At the r²SCAN level, Y12Ni6Zn in Im-3 shows a states at the Fermi level per eV per atom of its element (Y 4d) of 1.06, a states at the Fermi level per eV per atom of its element (Ni 3d) of 0.45 and a states at the Fermi level per eV per atom of its element (Zn 3d) of 0.005.
At the r2SCAN+rVV10 level, rock-salt lutetium monotelluride in Fm-3m shows a states at the Fermi level per eV per atom of its element (Lu 5d) of 0.85, a states at the Fermi level per eV per atom of its element (Lu 4f) of 0.001, a states at the Fermi level per eV per atom of its element (Te 5s) of 0.013 and a states at the Fermi level per eV per atom of its element (Te 5p) of 0.073.
At the r²SCAN level, rhombohedral CaY2Cu9 in R-3m shows a states at the Fermi level per eV per atom of its element (Ca 3d) of 0.47, a states at the Fermi level per eV per atom of its element (Y 4d) of 1.19 and a states at the Fermi level per eV per atom of its element (Cu 3d) of 0.12.
At the r²SCAN level, orthorhombic WNi2Rh in Pnma shows a states at the Fermi level per eV per atom of its element (W 5d) of 0.64, a states at the Fermi level per eV per atom of its element (Ni 3d) of 0.53 and a states at the Fermi level per eV per atom of its element (Rh 4d) of 0.48.
According to r²SCAN, Y2Rh12Sb7 in P-3 has a states at the Fermi level per eV per atom of its element (Y 4d) of 0.74, a states at the Fermi level per eV per atom of its element (Rh 4d) of 0.89, a states at the Fermi level per eV per atom of its element (Sb 5s) of 0.046 and a states at the Fermi level per eV per atom of its element (Sb 5p) of 0.34.
At the r²SCAN level, tetragonal La3Pd12Sn in P4/mmm shows a states at the Fermi level per eV per atom of its element (La 5d) of 0.28, a states at the Fermi level per eV per atom of its element (La 4f) of 0.024, a states at the Fermi level per eV per atom of its element (Pd 4d) of 0.080, a states at the Fermi level per eV per atom of its element (Sn 5s) of 0.026 and a states at the Fermi level per eV per atom of its element (Sn 5p) of 0.33.
At the r²SCAN level, tetragonal Mg4NiGa in I4/mcm shows a states at the Fermi level per eV per atom of its element (Ni 3d) of 0.46, a states at the Fermi level per eV per atom of its element (Ga 4s) of 0.083 and a states at the Fermi level per eV per atom of its element (Ga 4p) of 0.49.
At the r²SCAN level, tetragonal NbV4Cr5 in P4/mmm shows a states at the Fermi level per eV per atom of its element (Nb 4d) of 0.52, a states at the Fermi level per eV per atom of its element (V 3d) of 1.00 and a states at the Fermi level per eV per atom of its element (Cr 3d) of 0.73.
At the r²SCAN level, rhombohedral Sc2Ru3Cu in R-3m shows a states at the Fermi level per eV per atom of its element (Sc 3d) of 0.52, a states at the Fermi level per eV per atom of its element (Ru 4d) of 1.26 and a states at the Fermi level per eV per atom of its element (Cu 3d) of 0.17.
At the r²SCAN level, tetragonal ZrCuAs2 in P4/nmm shows a states at the Fermi level per eV per atom of its element (Zr 4d) of 1.09, a states at the Fermi level per eV per atom of its element (Cu 3d) of 0.080, a states at the Fermi level per eV per atom of its element (As 4s) of 0.037 and a states at the Fermi level per eV per atom of its element (As 4p) of 0.17.
At the r²SCAN level, orthorhombic Rh5Pt6Zn in Immm shows a states at the Fermi level per eV per atom of its element (Rh 4d) of 1.64, a states at the Fermi level per eV per atom of its element (Pt 5d) of 0.96 and a states at the Fermi level per eV per atom of its element (Zn 3d) of 0.017.
At the r²SCAN level, La2RhAgGa in P21/m shows a states at the Fermi level per eV per atom of its element (La 5d) of 0.93, a states at the Fermi level per eV per atom of its element (La 4f) of 0.10, a states at the Fermi level per eV per atom of its element (Rh 4d) of 0.33, a states at the Fermi level per eV per atom of its element (Ag 4d) of 0.059, a states at the Fermi level per eV per atom of its element (Ga 4s) of 0.043 and a states at the Fermi level per eV per atom of its element (Ga 4p) of 0.75.
According to r²SCAN, rhombohedral BaPd3 in R-3m has a states at the Fermi level per eV per atom of its element (Ba 5d) of 0.16 and a states at the Fermi level per eV per atom of its element (Pd 4d) of 0.90.
At the r²SCAN level, orthorhombic V12Si3P in Pmmm shows a states at the Fermi level per eV per atom of its element (V 3d) of 1.42, a states at the Fermi level per eV per atom of its element (Si 3p) of 0.17 and a states at the Fermi level per eV per atom of its element (P 3p) of 0.084.
At the r²SCAN level, BaAlSi in P63/mmc shows a states at the Fermi level per eV per atom of its element (Ba 5d) of 0.77, a states at the Fermi level per eV per atom of its element (Al 3p) of 0.33 and a states at the Fermi level per eV per atom of its element (Si 3p) of 0.16.
At the r²SCAN level, Pd11In5 in P2/m shows a states at the Fermi level per eV per atom of its element (Pd 4d) of 0.16, a states at the Fermi level per eV per atom of its element (In 5s) of 0.10 and a states at the Fermi level per eV per atom of its element (In 5p) of 0.17.
According to r²SCAN, BaRuIn4 in Pmma has a states at the Fermi level per eV per atom of its element (Ba 5d) of 0.45, a states at the Fermi level per eV per atom of its element (Ru 4d) of 1.10, a states at the Fermi level per eV per atom of its element (In 5s) of 0.039 and a states at the Fermi level per eV per atom of its element (In 5p) of 0.42.
According to r²SCAN, Sc3AsSe2 in Immm has a states at the Fermi level per eV per atom of its element (Sc 3d) of 0.86, a states at the Fermi level per eV per atom of its element (As 4s) of 0.003, a states at the Fermi level per eV per atom of its element (As 4p) of 0.059 and a states at the Fermi level per eV per atom of its element (Se 4p) of 0.062.
At the r²SCAN level, rhombohedral Rh3IrB3 in R-3 shows a states at the Fermi level per eV per atom of its element (Rh 4d) of 0.68, a states at the Fermi level per eV per atom of its element (Ir 5d) of 0.48 and a states at the Fermi level per eV per atom of its element (B 2p) of 0.10.
At the r²SCAN level, hexagonal YbZnIn in P63/mmc shows a states at the Fermi level per eV per atom of its element (Yb 5d) of 0.50, a states at the Fermi level per eV per atom of its element (Yb 4f) of 0.95, a states at the Fermi level per eV per atom of its element (Zn 3d) of 0.011, a states at the Fermi level per eV per atom of its element (In 5s) of 0.015 and a states at the Fermi level per eV per atom of its element (In 5p) of 0.44.
At the r²SCAN level, tetragonal MnZn6Al in P4/mmm shows a states at the Fermi level per eV per atom of its element (Mn 3d) of 0.50, a states at the Fermi level per eV per atom of its element (Zn 3d) of 0.010 and a states at the Fermi level per eV per atom of its element (Al 3p) of 0.20.
According to r²SCAN, monoclinic NbPd2Pt4 in C2/m has a states at the Fermi level per eV per atom of its element (Nb 4d) of 0.83, a states at the Fermi level per eV per atom of its element (Pd 4d) of 0.44 and a states at the Fermi level per eV per atom of its element (Pt 5d) of 0.72.
According to r²SCAN, B2 RuGa in Pm-3m has a states at the Fermi level per eV per atom of its element (Ru 4d) of 1.57, a states at the Fermi level per eV per atom of its element (Ga 4s) of 0.011 and a states at the Fermi level per eV per atom of its element (Ga 4p) of 0.13.
According to r2SCAN+rVV10, rhombohedral AuZnBi in R-3m has a states at the Fermi level per eV per atom of its element (Au 5d) of 0.080, a states at the Fermi level per eV per atom of its element (Zn 3d) of 0.009, a states at the Fermi level per eV per atom of its element (Bi 6s) of 0.027 and a states at the Fermi level per eV per atom of its element (Bi 6p) of 0.73.